| crystal | space group | case | method | remark | result |
|---|---|---|---|---|---|
| low quartz (silica) | - | H interstitial (H_i), growth conditions chosen to minimise the dopant's formation energy, H chemical potential -0.71 eV referenced to the element | r²SCAN with HSE06 band edges | not checked against measurements | defect formation energy at the valence band maximum (q = +1) -2.13 eV; defect formation energy at the valence band maximum (q = 0) 3.27 eV; defect formation energy at the valence band maximum (q = -1) 8.07 eV; defect formation energy with EF halfway between the VBM and CBM 1.77 eV |
| amorphous SiOCN containing 11 atomic percent hydrogen (modeled as Si40O40N18C10H14) | - | reaction Si-C + H2O → Si-OH + H-C of one molecule with one Si-C bond, Si–C scission at a site chosen as representative, 1.88 Å bond, target Si bound to 2 O, 1 N and 1 C, leaving-group C to 2 H and 2 Si at 106°, 106° and 129° to the cleaved bond | r²SCAN on r²SCAN+rVV10 geometries | not checked against measurements; the glass is a bond-switching model | encounter complex energy relative to the infinitely separated molecule and glass -0.22 eV |
| bond scission in Ta(NH2)Cl5* to give TaCl5* and NH2* on the N-terminated ε-TaN(10-11) slab | - | - | rev-vdW-DF2 | further bonds break past the saddle | Ta–N distance in the transition state, breaking bond 3.49 Å; magnitude of the imaginary vibrational wavenumber at the saddle point, slab kept rigid 50 1/cm; net Bader charge of the adsorbate at the transition state -1.02 e; ZPVE correction to the forward barrier height -0.04 eV |
| Si–N bond cleavage by aqueous HF2⁻ in the silicon nitride cluster model Si(NH2)3-NH2 | - | 1 M etchant, 3 more waters treated explicitly, associative channel | r²SCAN-D4/SMD//B3LYP-D4 | this method missed its lab check; ωB97M-V's Si-N barriers are far below those from measured etch rates | largest free energy barrier at 25 °C measured from the reactants or any preceding minimum 25.8 kJ mol⁻¹; base-10 logarithm of the per-bond Eyring rate in s⁻¹ at 25 °C and an etchant concentration of 1 mol L⁻¹ 8.3 |
| amorphous SiN:H network in which H makes up 20% of the atoms (Si44N62H26 cell) | - | one Ne atom, in one cell's bottleneck window, ringed by 9 silicon and 9 nitrogen atoms, centered 1.43 Å from the nearest atom of the unperturbed matrix, closest approach 1.96 Å between neon and hydrogen | r²SCAN+rVV10 | the glass is a bond-switching model | jump distance 4.5 Å; largest net atomic displacement in the glass network on barrier crossing 0.2 Å; single-jump Ea from the less stable side (coarser settings) 0.73 eV; ΔE‡ for that one hop from the deeper to the shallower site (coarser settings) 0.92 eV |
| Pd2Si | P-62m | - | r²SCAN + SOC + Boltzmann transport | the same calculation in r2SCAN missed its lab check; the phonons aren't converged | phonon-limited electrical resistivity along a at 295 K 25.3 uOhm cm; ρph along the c axis at 295 K 18.6 uOhm cm; orientationally averaged phonon-limited resistivity at 295 K 22.6 uOhm cm |
| LaScO3 (perovskite) | - | (001) epitaxial film at a biaxial misfit strain of +1%, P21/m phase, pseudocubic axes chosen so that a ≤ b | PBEsol on r²SCAN+rVV10 geometries | not checked against measurements | a-axis Born effective charge averaged over the La atoms 4.31 e; mean Born effective charge Z*bb of La 3.95 e; mean La Born charge Z* parallel to the c axis 4.28 e; a-axis Born effective charge averaged over the Sc atoms 4.03 e; mean Born effective charge Z*bb of Sc 4.01 e; mean Sc Born charge Z* parallel to the c axis 4.12 e |
| clean Ru(0001) | - | reaction Hf(NMe2)4 → C8H23HfN4* + H* (by C-H scission; Hf(NMe2)4 = tetrakis(dimethylamido)hafnium) at a full inhibitor layer of ethanol (bound by EtOH → C2H5O* + ½ H2; 5.7 per nm²), 1.57 nm² supercell | rev-vdW-DF2//r²SCAN+rVV10 | not checked against measurements; the inhibitors move aside, over an unknown barrier | transition-state energy relative to the separated reactants 1.25 eV; activation barrier from the adsorbed state 1.79 eV; change in transition-state energy due to the inhibitor (inhibited − uninhibited, most favorable site on each) 4.08 eV; energy of the adsorbed products relative to the separated reactants 0.77 eV |
| aqueous hydrolysis of the Si-N bond of Si(NH2)3-NHSiH3 (Si3N4 cluster model) assisted by ethylenediamine (EDA) | - | 1 M etchant, 3 more waters treated explicitly, associative channel | PBE0-D3(BJ)/SMD//B3LYP-D4 | this method missed its lab check; probably overstates the barrier, as another protonated group would leave first; ωB97M-V's Si-N barriers are far below those from measured etch rates | largest free energy barrier at 25 °C measured from the reactants or any preceding minimum 64.7 kJ mol⁻¹; base-10 logarithm of the per-bond Eyring rate in s⁻¹ at 25 °C and an etchant concentration of 1 mol L⁻¹ 1.5 |
| aqueous-phase reaction of H2O with SiH2(SiH3)-SiH3 (Si cluster model) that breaks the Si-Si bond | - | microsolvated by 3 additional waters, in pure water, direct adduct-free channel | ωB97M-V/SMD//B3LYP-D4 | this method missed its lab check; the change with temperature is unreliable | largest free energy barrier at 80 °C measured from the reactants or any preceding minimum 139.1 kJ mol⁻¹; per-bond log10 TST rate (rate in s⁻¹) in water alone at T = 80 °C -7.7; largest free energy barrier at 160 °C measured from the reactants or any preceding minimum 151.3 kJ mol⁻¹; per-bond log10 TST rate (rate in s⁻¹) in water alone at T = 160 °C -5.3 |
| hydrogen atom adsorbed on the Si termination of TaSi2(10-12) | - | H at 1.0 at./nm², strongest binding site | rev-vdW-DF2 | - | maximum host-atom displacement 0.15 Å; host-lattice strain energy 0.08 eV |
| alpha-aluminum oxide | - | Ru at the Al position (RuAl), in the q = -1 charge state | PBEsol | - | interatomic separation r(Ru-O) for the 6 O atoms closest to Ru 2.06 Å; longitudinal force constant ΦL(Ru–O) for the 6 O atoms nearest to Ru 11.8 eV/Å² |
| Al-substituted rutile TiO2 (16-f.u. supercell, 2 Al_Ti, 1 oxygen vacancy) | - | lowest-energy ordering sampled, (101) thin film, biaxial misfit strain of +1%, P1 structure, undistorted rutile axes, clamped single domain at 0 K | LDA | the same calculation in r2SCAN+rVV10 missed its lab check; the rutile cell can't hold a distortion that may lower it; a very soft mode makes the permittivity uncertain normal to the film; functionals disagree over twofold along one direction; for one orientation of the dopants; the cell is polar, so this may be a frozen ferroelectric's response; undoped rutile TiO2 comes out much too soft | ⟨εs⟩ 487; through-thickness static relative permittivity 760; εa(0) 128; total (electronic + ionic) dielectric constant along b 124; c-axis static κ 1210 |
| monoclinic hafnia | P21/c | C at the O position (CO), O sublattice position coordinated by 3 Hf atoms, mean separation 2.08 Å, total spin magnetization 1 μB (charge state +1), 0 μB (charge state 0), metastable state of the 0 defect | HISS + one-dimensional multiphonon theory with HSE06 coupling | it has rearranged away from the named sites; one charge is never the lowest (negative U); the carrier changes its orbital on the way; other routes probably dominate; depends on where the coupling is taken; such values missed their lab check badly, and real capture can be far faster | direct multiphonon-emission cross section for conduction-band electron capture at 300 K, q = +1 1.1e-18 cm² |
| amorphous In-Ga-Zn oxide (In:Ga:Zn = 2:2:1) | - | O atom (bonded to 2 In, 1 Ga and 1 Zn; to 2 In and 1 Ga without the defect; 3.89 Å from the defect) at interstitial H (charge +1; as a hydroxyl; nearest metals Zn at 2.4 Å, Zn at 2.4 Å, In at 2.7 Å, In at 3.4 Å and Ga at 3.5 Å) | HSE06 on r²SCAN geometries | such values missed their lab check; a learned potential made the glass | NQCC C_Q for ¹⁷O 3.94 MHz |
| CrB-type YSi | Cmcm | - | HSE06 | not checked against measurements | ρ₀λ product along a (constant mean free path approximation) 56.6 ×10⁻¹⁶ Ω m²; (ρ₀λ)_b, constant mean free path 33.9 ×10⁻¹⁶ Ω m²; ρ₀λ product along c (constant mean free path approximation) 8.18 ×10⁻¹⁶ Ω m²; (ρ₀λ)_avg, average over transport directions, constant mean free path 17.7 ×10⁻¹⁶ Ω m² |
| [SnF6]²⁻ anion in water | - | singlet with an octahedral ligand arrangement | ωB97M-V/SMD//B3LYP-D4 with no outer waters | - | Wiberg index W_Sn–F 0.46 |
| Be,O-codoped wurtzite Al0.75Sc0.25N with 8.33% of the cation sites occupied by Be and 8.33% of the anion sites by O | - | zero stress, one Al32Sc12Be4N44O4 special quasirandom structure (SQS), single-domain | r2SCAN | the same calculation in r2SCAN+rVV10 missed its lab check | piezoelectric coefficient d33 14.8 pm/V; piezoelectric coefficient d31 -5.3 pm/V; piezoelectric coefficient d15 -2.1 pm/V; d33,f piezo coefficient of a clamped thin film (c-axis direction) 9.60 pm/V |
| aqueous conversion of [Ce(C2H4NO2)(H2O)7]²⁺ (tricapped trigonal prismatic, doublet, ligand bound by 2 carboxyl O) to [Ce(C2H4NO2)(H2O)7]²⁺ (square antiprismatic, doublet, ligand bound by 1 carboxyl O) | - | ligand, in any protonation state: glycinate | PBE0-D3(BJ)/SMD//B3LYP-D4 with no outer waters | not checked against measurements | Gibbs energy change under standard-state conditions at 25 °C -9.3 kJ mol⁻¹ |
| V_O + 2 H near the a-Al2O3/a-InGaZnO4 interface | - | z = 1.2 Å into amorphous Al2O3, with z = 0 at interface 1 | TASK | one site in one model; shallow levels aren't counted; the passivant doesn't stay bonded at the defect; includes a wider rearrangement of the stack; its depth differs with its charge | stable charge state at the a-InGaZnO4 VBM 4 e; stable charge q with the Fermi energy at the amorphous InGaZnO4 conduction-band edge 2 e |
| decomposition SiFI* → SiI* + F* over Si-terminated PtSi(011), indexed with b < a < c | - | - | rev-vdW-DF2 | this method missed its lab check | ETS − EIS, with the adsorbed reactant as initial state 0.58 eV |
| polar dissociation of an isolated Mo(O)H2 molecule to Mo(O)H⁺ and H⁻ by electron impact | - | - | B2GP-PLYP-D3(BJ)//ωB97X-D3(BJ) | not checked against measurements | 0 K thermochemical limit for the reaction 10.19 eV |
| NPV3 | Cmcm | - | LAK | not checked against measurements | ρ₀λ product along a (constant mean free path approximation) 10.0 ×10⁻¹⁶ Ω m²; (ρ₀λ)_b, constant mean free path 18.2 ×10⁻¹⁶ Ω m²; ρ₀λ product along c (constant mean free path approximation) 10.6 ×10⁻¹⁶ Ω m²; (ρ₀λ)_avg, average over transport directions, constant mean free path 12.0 ×10⁻¹⁶ Ω m² |
| surface reaction SiHOC(CH3)(CHC(CH3)(O))_ads → acac_ads + SiH_ads on Rh(211) | - | acac: acetylacetonate | harmonic transition-state theory on optB88-vdW//rev-vdW-DF2 | the same calculation in rev-vdW-DF2 missed its lab check on barriers | log10 of the reverse rate constant in s⁻¹ at 300 °C, per site at unit coverages 6.9 |
| otherwise clean GaAs(001)-c(4×4)α | - | reaction H* + H* → H2(g) (recombinative desorption) at the two atoms of one dimer (Ga-H and As-H), middle dimer of the dimer group, 1.28 nm² slab cell | r²SCAN+rVV10 | the surface rearranged as it relaxed | transition-state interatomic distance of the H–H bond made in the reaction 1.11 Å; TS bond length of the Ga–H bond that is cleaved 1.69 Å; TS bond length of the As–H bond that is cleaved 1.87 Å; lower bound on the TS imaginary frequency 1137 1/cm |
| CoSi2 (cobalt disilicide) | Fm-3m | Ti diffusing by the vacancy mechanism, Co-site substitutional–vacancy pair, vacancy also on the Co site | optB86b-vdW on r²SCAN geometries | not checked against measurements; an upper bound; activation energies built on it missed their lab check | migration energy for three-dimensional diffusion 2.43 eV; highest saddle-point energy for solute jumps, relative to the most stable solute–vacancy pair 1.73 eV |
| gas-phase dissociation SnMe(NMe2)⁺ → SnMe + NMe2⁺ | - | - | ωB97M-V//ωB97X-D3(BJ) | not checked against measurements; a ground state's spin is unsure; the ion is taken intact, though it has a lower isomer | ΔE_diss(0 K) 3.99 eV |
| the gas-phase dissociative electron attachment e⁻ + Mo(EtCp)(CO) → Mo(CO) + EtCp⁻ | - | - | B2GP-PLYP-D3(BJ)//ωB97X-D3(BJ) | not checked against measurements; spin-contaminated | 0 K thermochemical limit for the reaction 2.88 eV |
| baddeleyite-type ZrO2 (P21/c) containing compensating V_O on 1.56% of the O sublattice and 6.25% Y (cation basis) that fills in turn neighboring cation planes whose normal is the polar phase's b axis | - | unstrained Zr30Y2O63 supercell | LDA | not checked against measurements | energy above the polar orthorhombic phase (Pca2_1) -32.3 meV per formula unit |
| Fd-3m Si_(1−x)B_x with x = 0.781% (3.9×10²⁰ substitutional B atoms per cm³) | - | periodically repeated neutral dopants, lattice constants fixed at the undoped r2SCAN values, no SOC | LAK on r²SCAN geometries | not checked against measurements | depth of EF below the valence-band edge for rigid undoped-host bands with the same hole count 0.163 eV; rigid-band density of states at the Fermi level of the undoped host at the same hole concentration 3.7e+21 per eV per cm³ |
| TaPtTe5 (tantalum platinum telluride) | Cmcm | r2SCAN-relaxed structure, a < b < c | PBEsol | without dispersion, so weakly bound layers or chains may lie too far apart | Fermi velocity averaged over the Fermi surface 7.27 ×10⁵ m/s |
| the reaction CO2* → CO* + O* on Mo/Si-terminated tetragonal MoSi2(110) | - | - | harmonic transition-state theory on r²SCAN+rVV10//rev-vdW-DF2 | the same calculation in rev-vdW-DF2 missed its lab check on barriers | log10(k1/s⁻¹), forward step, T = 200 °C 9.9; log10(k1/s⁻¹), forward step, T = 300 °C 10.6; log10(k1/s⁻¹), forward step, T = 400 °C 11.0; log10 of the reverse rate constant in s⁻¹ at 300 °C, per site at unit coverages -2.0; log10 of the reactive sticking coefficient at 300 °C 0.0 |